Computed values

With r²SCAN, we obtain for the (01-12) facet of SnSc2CsTe2 [P-3m1] a work function of 3.60 eV.